First-principles data

Within PET-OMAD-S (machine-learned potential), PtAu intermetallic [P4/mmm] is found to have a bulk elastic modulus of 218 GPa.
Within PET-OMat-S (machine-learned potential), Ni₂Pd₂Si₃Ge [Pm] is found to have a bulk elastic modulus of 142 GPa.
the tin silicide Sn₃Si₅ [P-43m] was studied in PBE, where its bulk elastic modulus equals 63 GPa.
Within PET-OMAD-S (machine-learned potential), Al₈PAs₇ [Pm] is found to have a bulk elastic modulus of 69 GPa.
Within PBE, Cu2InGaO4 [P-6m2] is found to have a bulk elastic modulus of 130 GPa.
Within PET-OMat-S (machine-learned potential), the chromium zinc nitride Cr₃ZnN [Pm-3m] is found to have a bulk elastic modulus of 153 GPa.
TiSiO4 [I41md] was studied in MACE-MPA-0 (machine-learned potential), where its bulk elastic modulus equals 244 GPa.
Within PET-OMat-S (machine-learned potential), TiSi₃Ge₄ [P-43m] is found to have a bulk elastic modulus of 63 GPa.
Within PBEsol, the mercury zinc sulfide HgZnS₂ [P6₃mc] (same cell size and shape as HgZnSe₂) is found to have a bulk elastic modulus of 32 GPa.
the mercury zinc selenide HgZnSe₂ [P3m1] (P3m1 chemical order, 38% hetero-pairs) was studied in PET-OMAD-S+D3(BJ) (machine-learned potential), where its bulk elastic modulus equals 60 GPa.
AgSe [F-43m] was studied in PBEsol, where its bulk elastic modulus equals 63 GPa.
Ga₃N₂Sb [P3m1] was studied in SevenNet-0 (machine-learned potential) (remark: doubtful: the cell is unstable against strain in DFT), where its bulk elastic modulus equals 55 GPa.
Within PBE, PtZn₂ intermetallic [Fm-3m] is found to have a bulk elastic modulus of 104 GPa.
Within MACE-MPA-0 (machine-learned potential), CoAuPb₄ intermetallic [I422] is found to have a bulk elastic modulus of 60 GPa.
Within PBE, Se [Pmma] is found to have a bulk elastic modulus of 36 GPa. As measured, Se (phase not stated) has a bulk modulus of 9.1 GPa (298 K, isothermal).
the rubidium molybdenum oxide Rb₂MoO₄ [Fd-3m] was studied in PET-OMAD-S (machine-learned potential), where its bulk elastic modulus equals 35 GPa.